Computed values

crystal; space group; system; theory; remark; formation energy with the Fermi level at midgap [eV]
Ag6W3O8(TeO3)4; C2/c, #15; Ag vacancy defect, site 8f at 0.18 0.18 0.98, in equilibrium with the phases into which the crystal would decompose; r²SCAN with HSE06 band edges; further charges may be stable; -0.27
NdOCl; P4/nmm; C on O's site, in the growth that favours it most; r²SCAN with HSE06 band edges; further charges may be stable; 3.30
BaCuScTe2Se; Cmcm, #63; substitutional Cr impurity at the Sc site, in the growth that favours it most; r²SCAN+rVV10 with HSE06 band edges; -; 0.65
rock-salt CaS; Fm-3m, #225; substitutional F impurity at the S site, in the growth that favours it most; r²SCAN with HSE06 band edges; -; -0.41